| Formula | Case | Method | Remark | Result |
|---|---|---|---|---|
| *C₂H₅ → *C₂H₄ + *H over Rh(100) | - | harmonic transition-state theory on rev-vdW-DF2 | this method missed its lab check on barriers | lg(k_fwd/s⁻¹) at 200 °C 11.1; lg(k_fwd/s⁻¹) at 300 °C 11.4; lg(k_fwd/s⁻¹) at 400 °C 11.6; log10 of the reverse rate constant in s⁻¹ at 300 °C, per site at unit coverages 6.9 |
| reaction Mo(CH2CHCH2)Cp(CO)2* → Mo(cyclo[CCHCHCHCH])(CH2CHCH2)(CO)2* + H* on Mo(321) | - | harmonic transition-state theory on rev-vdW-DF2 | this method missed its lab check on barriers; an adsorbate's ring lies on the surface, and has nearly left its metal | lg(k_fwd/s⁻¹) at 200 °C 4.8; lg(k_fwd/s⁻¹) at 300 °C 6.3; lg(k_fwd/s⁻¹) at 400 °C 7.3; log10 of the reverse rate constant in s⁻¹ at 300 °C, per site at unit coverages -3.4 |
| breakdown of CH₂CH already adsorbed on iridium (100) into CH₂* and CH* | - | harmonic transition-state theory on RPBE//rev-vdW-DF2 | - | lg(k_fwd/s⁻¹) at 200 °C 4.1; lg(k_fwd/s⁻¹) at 300 °C 5.7; lg(k_fwd/s⁻¹) at 400 °C 6.8; log10 of the reverse rate constant in s⁻¹ at 300 °C, per site at unit coverages 1.5 |
| the reaction MoO2Br2* → MoOBr2* + O* on Si-terminated tetragonal MoSi2(112) precovered with 5.6 I per nm² | 1.24 nm² cell | harmonic transition-state theory on optB88-vdW//rev-vdW-DF2 | the same calculation in rev-vdW-DF2 missed its lab check on clean surfaces' barriers; the surface itself rearranges; the layer rearranges into a higher form than its reference, and a lower one may exist; the barrier may be too high, as the path starts above the reactants' lowest state; the search may have missed a lower arrangement of the layer; may be too fast, as any rise to the separated fragments isn't counted | lg(k_fwd/s⁻¹) at 200 °C -1.5; lg(k_fwd/s⁻¹) at 300 °C 1.0; lg(k_fwd/s⁻¹) at 400 °C 2.8 |
| Al(CH₃)₂Cl* → Al(CH₃)Cl* + CH₃* on F-precovered (11.9 nm⁻²) Al/Rh-terminated RhAl(110) | in-plane cell area 1.01 nm² | harmonic transition-state theory on RPBE//rev-vdW-DF2 | the surface itself rearranges; the layer rearranges into a higher form than its reference, and a lower one may exist; an adsorbed state may be short-lived; it may split as it lands; the layer has a lower arrangement that the search missed; the saddle has no imaginary mode on a rigid slab; may include a further rebuilding of the surface; may be too fast, as any rise to the separated fragments isn't counted | lg(k_fwd/s⁻¹) at 200 °C 12.3; lg(k_fwd/s⁻¹) at 300 °C 12.3; lg(k_fwd/s⁻¹) at 400 °C 12.3 |
| breakdown of CH₃C(C)CH already adsorbed on Al/Ru-terminated RuAl(110) into CH₃CCH* and adsorbed C | - | harmonic transition-state theory on r2SCAN+rVV10//rev-vdW-DF2 | the same calculation in rev-vdW-DF2 missed its lab check on barriers; the slab's lower magnetic state isn't used | lg(k_fwd/s⁻¹) at 200 °C 4.4; lg(k_fwd/s⁻¹) at 300 °C 5.9; lg(k_fwd/s⁻¹) at 400 °C 7.0; log10 of the reverse rate constant in s⁻¹ at 300 °C, per site at unit coverages -1.2 |
| *N₂O → *N₂ + *O over Pt(111) | - | harmonic transition-state theory on RPBE//rev-vdW-DF2 | the reactant is unbound in this method, so this means little | lg(k_fwd/s⁻¹) at 200 °C 4.6; lg(k_fwd/s⁻¹) at 300 °C 5.9; lg(k_fwd/s⁻¹) at 400 °C 6.8 |
| reaction Ni(iPr-amd)2* → Ni(CH3CH(CH3)NC(CH2)NCH(CH3)CH3)(iPr-amd)* + H* on Ni/Si-terminated NiSi(111) precovered with 3.9 I per nm² | 1.54 nm² cell, iPr-amd: N,N'-diisopropylacetamidinate | harmonic transition-state theory on optB88-vdW//rev-vdW-DF2 | the same calculation in rev-vdW-DF2 missed its lab check on clean surfaces' barriers; the barrier may be too high, as the path starts above the reactants' lowest state; may be too fast, as any rise to the separated fragments isn't counted | lg(k_fwd/s⁻¹) at 200 °C -4.8; lg(k_fwd/s⁻¹) at 300 °C -1.8; lg(k_fwd/s⁻¹) at 400 °C 0.3; log10 of the reactive uptake coefficient at 300 °C, excluding site blocking by the layer -5.9 |
| dissociation of adsorbed SiH₃CH₃ into adsorbed CH₃ and SiH₃ on Si-terminated TaSi₂(101̄2) with 6.5 preadsorbed I atoms per nm² | in-plane cell area 1.53 nm² | harmonic transition-state theory on rev-vdW-DF2 | this method missed its lab check on clean surfaces' barriers; the surface itself rearranges; an adsorbed state may be short-lived; the barrier may be far too high, as the path may not begin at the reactant's lowest pose; the search may have missed a lower arrangement of the layer; only an estimate, as no saddle converged | lg(k_fwd/s⁻¹) at 200 °C -10.1; lg(k_fwd/s⁻¹) at 300 °C -6.7; lg(k_fwd/s⁻¹) at 400 °C -4.3 |
| bond-breaking step that turns adsorbed C₂H₅ into adsorbed C₂H₄ plus hydrogen adatom on Hf/N-terminated HfN(100) | - | harmonic transition-state theory on RPBE//rev-vdW-DF2 | - | lg(k_fwd/s⁻¹) at 200 °C 1.7; lg(k_fwd/s⁻¹) at 300 °C 3.8; lg(k_fwd/s⁻¹) at 400 °C 5.2; log10 of the reverse rate constant in s⁻¹ at 300 °C, per site at unit coverages 5.3 |
| the reaction Ru(CH3)Cp(CO)2* → Ru(CH3)(CO)2* + (Cp)* on Ru(0001) precovered with 6.3 CH3 per nm² | 1.59 nm² cell | harmonic transition-state theory on optB88-vdW//rev-vdW-DF2 | the same calculation in rev-vdW-DF2 missed its lab check on clean surfaces' barriers; the layer rearranges into a higher form than its reference, and a lower one may exist; the search may have missed a lower arrangement of the layer; a lower path may have been missed; only an estimate, as no saddle converged; may be too fast, as any rise to the separated fragments isn't counted | lg(k_fwd/s⁻¹) at 200 °C -5.0; lg(k_fwd/s⁻¹) at 300 °C -1.7; lg(k_fwd/s⁻¹) at 400 °C 0.6; log10 of the reactive uptake coefficient at 300 °C, excluding site blocking by the layer -9.9 |
| reaction Al(N(CH3)2)3Cl* → Al(N(CH3)2)3* + Cl* on Al/Cu-terminated θ-CuAl2(101) | - | harmonic transition-state theory on optB88-vdW//rev-vdW-DF2 | the same calculation in rev-vdW-DF2 missed its lab check on barriers; the surface itself rearranges | lg(k_fwd/s⁻¹) at 200 °C 5.5; lg(k_fwd/s⁻¹) at 300 °C 7.0; lg(k_fwd/s⁻¹) at 400 °C 8.1 |
| reaction TaCp(NH)* → Ta(NH)* + (Cp)* on N-terminated ε-TaN(10-11) | - | harmonic transition-state theory on RPBE//rev-vdW-DF2 | the saddle has no imaginary mode on a rigid slab; a much lower path may exist | lg(k_fwd/s⁻¹) at 200 °C -19.8; lg(k_fwd/s⁻¹) at 300 °C -14.3; lg(k_fwd/s⁻¹) at 400 °C -10.4; log10 of the reverse rate constant in s⁻¹ at 300 °C, per site at unit coverages -2.7 |
| reaction Si₂Cl₆* → SiCl₂SiCl₃* + Cl* on Si-terminated CoSi₂(111) precovered with 1.8 PF₃ per nm² | in-plane cell area 1.12 nm² | harmonic transition-state theory on rev-vdW-DF2 | this method missed its lab check on clean surfaces' barriers; may be too fast, as any rise to the separated fragments isn't counted | lg(k_fwd/s⁻¹) at 200 °C 0.7; lg(k_fwd/s⁻¹) at 300 °C 2.8; lg(k_fwd/s⁻¹) at 400 °C 4.2; log10 of the reactive uptake coefficient at 300 °C, excluding site blocking by the layer -9.2 |
| reaction AlH2(N(CH3)3)* → AlH(N(CH3)3)* + H* on Al/Cu-terminated η2-CuAl(001) (axes b < c < a) | - | harmonic transition-state theory on optB88-vdW//rev-vdW-DF2 | the same calculation in rev-vdW-DF2 missed its lab check on barriers | lg(k_fwd/s⁻¹) at 200 °C 6.5; lg(k_fwd/s⁻¹) at 300 °C 7.7; lg(k_fwd/s⁻¹) at 400 °C 8.6; log10 of the reverse rate constant in s⁻¹ at 300 °C, per site at unit coverages 8.3 |
| reaction TiI4* → TiI3* + I* on Al-terminated γ-TiAl(110) precovered with 3.7 CH3CH(CH2)CH3 per nm² | in-plane cell area 1.37 nm² | harmonic transition-state theory on rev-vdW-DF2 | this method missed its lab check on clean surfaces' barriers; the surface itself rearranges; an adsorbed state may be short-lived; the layer rearranges into a higher form than its reference, and a lower one may exist; may include a further rebuilding of the surface; may be too fast, as any rise to the separated fragments isn't counted; DFT didn't follow the whole path | lg(k_fwd/s⁻¹) at 200 °C -3.3; lg(k_fwd/s⁻¹) at 300 °C -0.8; lg(k_fwd/s⁻¹) at 400 °C 1.1 |
| the reaction Si2Cl6* → SiCl2SiCl3* + Cl* on Ni-terminated δ-Ni2Si(100) (axes b < a < c) precovered with 1.9 CH2CHCH2 per nm² | 1.05 nm² cell | harmonic transition-state theory on r2SCAN+rVV10//rev-vdW-DF2 | the same calculation in rev-vdW-DF2 missed its lab check on clean surfaces' barriers; the saddle is mainly another motion than the bond's breaking; may be too fast, as any rise to the separated fragments isn't counted | lg(k_fwd/s⁻¹) at 200 °C 9.4; lg(k_fwd/s⁻¹) at 300 °C 9.9; lg(k_fwd/s⁻¹) at 400 °C 10.3 |
| CH₃CHCH₂_ad → CH₃CHCH_ad + H_ad on the (010) facet of ScSi terminated by both Sc and Si (axis lengths c < a < b) | - | harmonic transition-state theory on r2SCAN+rVV10//rev-vdW-DF2 | the same calculation in rev-vdW-DF2 missed its lab check on barriers | lg(k_fwd/s⁻¹) at 200 °C 5.2; lg(k_fwd/s⁻¹) at 300 °C 6.7; lg(k_fwd/s⁻¹) at 400 °C 7.8; log10 of the reverse rate constant in s⁻¹ at 300 °C, per site at unit coverages 5.1; common logarithm of the reaction probability per molecule striking the surface from the gas at 300 °C -2.5 |
| reaction CCC* → C2* + C* on Al-terminated D023-ZrAl3(110) | - | harmonic transition-state theory on RPBE//rev-vdW-DF2 | the surface itself rearranges | lg(k_fwd/s⁻¹) at 200 °C -10.4; lg(k_fwd/s⁻¹) at 300 °C -6.2; lg(k_fwd/s⁻¹) at 400 °C -3.3; log10 of the reverse rate constant in s⁻¹ at 300 °C, per site at unit coverages 5.9 |
| reaction Ni(EtCp)2* + O* → Ni(EtCp)* + cyclo[C(CH2CH3)(O)CHCHCHCH]* on Ni(111) | - | harmonic transition-state theory on rev-vdW-DF2 | this method missed its lab check on barriers; the path may rise further; only an estimate, as no saddle converged | common logarithm of the rate constant of the forward reaction in s⁻¹ per site, at 200 °C and unit coverages 7.1; common logarithm of the rate constant of the forward reaction in s⁻¹ per site, at 300 °C and unit coverages 8.0; common logarithm of the rate constant of the forward reaction in s⁻¹ per site, at 400 °C and unit coverages 8.5; log10 of the reverse rate constant in s⁻¹ at 300 °C, per site at unit coverages 2.5 |
| surface reaction NiCl₂_ads + Al_ads → AlCl_ads + NiCl_ads on Al-terminated Ni₂Al₃(101̄1) | - | harmonic transition-state theory on optB88-vdW//rev-vdW-DF2 | the same calculation in rev-vdW-DF2 missed its lab check on barriers; the saddle is only one stage's, and another may be higher; DFT didn't follow the whole path | common logarithm of the rate constant of the forward reaction in s⁻¹ per site, at 200 °C and unit coverages 4.5; common logarithm of the rate constant of the forward reaction in s⁻¹ per site, at 300 °C and unit coverages 5.9; common logarithm of the rate constant of the forward reaction in s⁻¹ per site, at 400 °C and unit coverages 6.9; log10 of the reverse rate constant in s⁻¹ at 300 °C, per site at unit coverages 6.2 |
| reaction Mo(N(CH3)2)3(NH)* → Mo(N(CH3)2)2(NH)* + N(CH3)2* on Mo/N-terminated β-Mo2N(001) | - | harmonic transition-state theory on r2SCAN+rVV10//rev-vdW-DF2 | the same calculation in rev-vdW-DF2 missed its lab check on barriers | lg(k_fwd/s⁻¹) at 200 °C 4.0; lg(k_fwd/s⁻¹) at 300 °C 5.7; lg(k_fwd/s⁻¹) at 400 °C 7.0; log10 of the reverse rate constant in s⁻¹ at 300 °C, per site at unit coverages 5.9 |
| the reaction SiBr2* → SiBr* + Br* on Si-terminated NbSi2(10-12) precovered with 15.6 Si per nm² | 1.53 nm² cell | harmonic transition-state theory on RPBE//rev-vdW-DF2 | the surface itself rearranges; an adsorbed state may be short-lived; the layer has a lower arrangement that the search missed; the layer is metastable | lg(k_fwd/s⁻¹) at 200 °C 6.5; lg(k_fwd/s⁻¹) at 300 °C 7.6; lg(k_fwd/s⁻¹) at 400 °C 8.4 |
| the reaction H2* → 2 H* on Si-terminated PtSi(011) (axes b < a < c) precovered with 15.8 Si per nm² | 1.58 nm² cell | harmonic transition-state theory on r2SCAN+rVV10//rev-vdW-DF2 | the same calculation in rev-vdW-DF2 missed its lab check on clean surfaces' barriers; the search may have missed a lower arrangement of the layer | lg(k_fwd/s⁻¹) at 200 °C 3.2; lg(k_fwd/s⁻¹) at 300 °C 4.2; lg(k_fwd/s⁻¹) at 400 °C 4.9; common logarithm of the reaction probability per molecule striking the surface from the gas at 300 °C -6.8 |